Calculated properties

We ran GGA-PBEsol on a single Mo adatom on Ru(0001) with 0.25 ML Sb substituted into the top layer (remark: the added element's arrangement is assumed) and found that its nearest-neighbour distance to Ru at the saddle point for the most facile hop is 2.16 Å, its perpendicular height at the transition state for the most favourable hop, referenced to the clean surface's highest atom is 1.29 Å, its net atomic charge from Bader analysis at the saddle of the easiest hop is 0.42 e and its magnitude of the adatom's Hirshfeld spin moment at the transition state of the lowest-barrier hop is 0.00 μB.